crystal, space group, case, theory, remark, result
Li₂GeSSe₂, Cmc2₁, -, r²SCAN, -, density 3.372 g/cm³; mean distance to the nearest neighbour 2.366 Å; lattice constant a 12.37 Å; lattice constant b 7.035 Å; lattice constant c 6.259 Å; mean distance from the Li site to its 4 nearest neighbours 2.543 Å
Sr2LaTaO6, C2/m, -, r²SCAN, -, mean electron mass 0.80 electron masses
Sc6SnSiO2, Fm-3m, -, WC, -, bulk modulus 113 GPa
ZnCd₄SSe₄, Imm2, -, WC, -, mean electron mass 0.07 electron masses
Mo3S3Se2Te, Cm, +0.75% biaxial strain in the (001) plane, MACE-MPA-0+D3(BJ) (machine-learned potential), -, volume 20.0 Å³ per atom
InAlB₂As₄, Pmm2, with the lattice vectors of InAlB₂P₄, HSE06, -, calculated band gap 0.69 eV
IrNiGe₄, P4/mmm, -, HSE06, without LO-TO splitting, top optical phonon 241 cm⁻¹
Sn₃Pb₂Si₃, P3m1, -, r²SCAN, -, lowest optical phonon at the zone centre (negative if imaginary) 30.93 cm⁻¹
ScGa₂AlN₄, Amm2, uniaxially strained by +0.75% along [100], evGW0@r2SCAN, -, calculated band gap 3.82 eV
ZnIn₂TiO₆, R3, -, PBEsol, -, calculated band gap 2.23 eV
Rb2AcYSe4, P2/m, -, PBEsol, -, volume 32.5 Å³ per atom
Pb₄Se₃Te, Cmmm, -, r²SCAN, -, lattice constant a 8.859 Å; lattice constant b 12.55 Å; lattice constant c 4.434 Å; density 8.041 g/cm³; mean distance to the nearest neighbour 3.102 Å
Cd₈S₆SeTe, R3m, uniaxially strained by +2% along [0001], r²SCAN, -, mean transverse strain -0.604 %
GeSi3, R-3, +1% uniaxial strain along [0001], PET-OMAD-S (machine-learned potential), -, "energy relative to the unstrained cell 0.484 meV/atom; uniaxial stress, positive in tension 0.851 GPa"
Co₂NiGe₂, R3m, -, MS-PBEl, -, density of states within about 0.2 eV of the Fermi level 0.513 states/eV per atom
TiAlC₂, P4/mmm, -, SevenNet-0 (machine-learned potential), without LO-TO splitting, top optical phonon 739 cm⁻¹